Calculated properties

Sc4Bi2AsTe (P2/m) by r²SCAN+rVV10 => Sc 3d orbital occupancy per atom 1.8, centroid of the occupied Sc 3d PDOS (E_F = 0) -2.67 eV, Bi 6s orbital occupancy per atom 1.7, centroid of the occupied Bi 6s PDOS (E_F = 0) -11.29 eV, Bi 6p orbital occupancy per atom 4.0, centroid of the occupied Bi 6p PDOS (E_F = 0) -2.75 eV